Calculated properties

With HSE06+D3, we obtain for an isolated sheet of Mo$_3$S$_5$Te in Cm (1 ML) a theoretical energy band gap of 2.15 eV.
In experiments on bulk Ni3Al (Cu3Au type, Pm-3m), the band gap is 0 eV (a metal, no gap). With HSE06, we obtain for a (100)-oriented surface of trinickel aluminide in Pmmn (6.1 Å slab) a theoretical energy band gap of 0.00 eV.
Calculations on AgPt$_2$Mg$_6$ in P$\bar{3}$m1 with r2SCAN yield a near-Fermi-level density of states (DOS, window half-width ≈ 0.2 eV) of 0.338 states/eV per atom.
Calculations on a (100)-oriented surface of SnNbZr in I4/mmm (8.0 Å slab) with r2SCAN yield an average distance from each atom to its closest neighbor of 2.868 angstrom, a film thickness measured between the outermost atomic centers of 6.792 angstrom and a shortest interatomic contact of 2.738 angstrom.
With PBEsol, we obtain for CrRh$_3$As$_4$ in Pm a unit-cell parameter a of 5.530 angstrom, a unit-cell parameter b of 3.573 angstrom, a c of 6.070 angstrom, a theoretical density of 9.143 g cm⁻³, an average distance from each atom to its closest neighbor of 2.422 angstrom and an average nearest-neighbor distance around Cr (CN = 10) of 2.641 angstrom.
Calculations on Pt$_7$Nb in C2/m with BEEF-vdW yield a near-Fermi-level density of states (DOS, window half-width ≈ 0.4 eV) of 0.820 states/eV per atom.
With PBEsol, we obtain for a (100)-oriented surface of IrAsTe in P2$_1$/c (12.4 Å slab) an EA of 4.41 eV.
Calculations on a Ge atom occupying an As lattice site in Cd$_3$AsI$_3$ in Pm (on 1 of 4 sublattice sites) with AM05 (remark: doubtful: it includes the strain energy of another functional's geometry) yield an energy of substitution of 1.62 eV.
Calculations on As substituting for N (site 1 of 8) in In2Ga3Al3N8 in R3m (12.5% As) with r2SCAN yield a unit-cell parameter a of 3.054 angstrom, a c of 64.64 angstrom, an average distance from the dopant site to its 6 nearest neighbors of 2.719 angstrom and a change in cell volume per atom of 11.55 %.
With r2SCAN, we obtain for an Ag atom occupying a Zn lattice site in InZnCa in P31m (on 1 of 9 sublattice sites) an energy of substitution of 0.05 eV.
With HSE06, we obtain for SrAs2S6 in P-31m a cell volume per atom of 23.4 A^3/atom.
Calculations on a sheet of SnH2F2 in P21 (1 layer) with rVV10 yield a directionally averaged hole effective mass (harmonic mean) of 2.282 m_e.
With r2SCAN+rVV10, we obtain for disilicon carbide in I$\bar{4}$m2 a cell volume per atom of 13.0 A^3/atom.
Calculations on a (001)-oriented surface of Al$_2$CuPd$_6$ in Fmmm (18.2 Å slab) with r2SCAN+D3(BJ) yield a near-Fermi-level density of states (DOS, window half-width ≈ 0.2 eV) of 0.280 states/eV per atom.
With HSE06, we obtain for VW2GeSi5 in Fmm2 a near-Fermi-level density of states (DOS, window half-width ≈ 0.2 eV) of 0.267 states/eV per atom.
With HSE06, we obtain for a (11$\bar{2}$0)-oriented surface of CuCs$_5$Sb$_2$ in R$\bar{3}$m (6.3 Å slab) a theoretical minimum vertical band gap of 0.609 eV.
With PBEsol, we obtain for a N atom occupying a C lattice site in Sn$_2$Ti$_4$CP in P$\bar{3}$m1 (on 1 of 4 sublattice sites) a near-Fermi-level density of states (DOS, window half-width ≈ 0.4 eV) of 0.613 states/eV per atom.
With HSE06, we obtain for the (001) surface of ScPtIn2 in Cmcm (3.8 Å film) (remark: doubtful: it includes the strain energy of another functional's geometry) a γ$_{surf}$ of 1.35 J m-2.
With vdW-DF2, we obtain for a neutral Al vacancy (5-fold site) in La3Au8Al3 in P-1 (28-atom cell) a near-Fermi-level density of states (DOS, window half-width ≈ 0.4 eV) of 0.558 states/eV per atom.
With HSE06, we obtain for SnMnAg$_2$Br$_6$ in R$\bar{3}$ a maximum local spin moment of 4.568 Bohr magnetons.
Calculations on a neutral Bi vacancy (site 1 of 4) in CaLa2Bi9 in P4/mmm (24-atom cell) with r2SCAN+rVV10 yield a near-Fermi-level density of states (DOS, window half-width ≈ 0.4 eV) of 0.570 states/eV per atom.
Calculations on a Li atom occupying a Zr lattice site (8-fold site) in Zr$_3$GeO$_8$ in I$\bar{4}$2m (on 1 of 6 sublattice sites) with sX-LDA yield a theoretical largest spacing between adjacent energy levels near the Fermi level of 2.704 eV, a theoretical energy separation between the highest filled and lowest empty states of 0.112 eV, a net spin magnetization integrated over the cell of 3 Bohr magnetons and a maximum local spin moment of 0.758 Bohr magnetons.
Calculations on a (11$\bar{2}$0)-oriented surface of Ni$_3$Pt$_3$Fe in R3m (5.3 Å slab) with PBEsol yield a near-Fermi-level density of states (DOS, window half-width ≈ 0.2 eV) of 1.618 states/eV per atom, a near-E$_F$ spin polarization of -58.92 % and a maximum local spin moment of 3.047 Bohr magnetons.
With HSE06, we obtain for a (010)-oriented surface of Bi$_2$ZnO$_4$ in C2/m (3.4 Å slab) an EA of 3.18 eV.
Calculations on InAl3P2Sb2 in Cmm2 with r2SCAN yield a unit-cell parameter a of 8.329 angstrom, a unit-cell parameter b of 8.392 angstrom and a c of 5.935 angstrom.
Calculations on a (110)-oriented surface of AlNiRh$_2$ in Fm$\bar{3}$m (10.4 Å slab) with LDA yield a vacuum work function of 5.21 eV.
Calculations on In$_5$N$_2$AsSb$_2$ in Cm with HSE06 (remark: doubtful: it includes the strain energy of another functional's geometry) yield an E$_{form}$ of 0.07 eV per atom.
With HSE06, we obtain for a neutral Si vacancy (next to 3 Ru and 6 Zr) in ZrRuSi in Cc (36-atom cell) a near-Fermi-level density of states (DOS, window half-width ≈ 0.4 eV) of 0.360 states/eV per atom.
With PBEsol, we obtain for Mg3HfTi2N6 in C2/m a cell volume per atom of 10.2 A^3/atom.
Calculations on the (010) surface of K3BiO4 in P-1 (12.3 Å film) with PBEsol yield a γ$_{surf}$ of 0.51 J m-2.
Calculations on a (100) surface slab of Ni$_5$Pd$_2$Co$_2$ (slab thickness of about 10 Å, indexed in the ordered cell, Co atoms nearest the surface replaced with Pt) with HSE06 yield a vacuum work function of 4.79 eV.
With PBEsol, we obtain for a Pb atom occupying a Ga lattice site (site 3 of 5) in AlGa$_5$P$_4$As$_2$ in Pm (10% Pb substitution) a theoretical largest spacing between adjacent energy levels near the Fermi level of 0.384 eV and a theoretical energy separation between the highest filled and lowest empty states of 0.000 eV.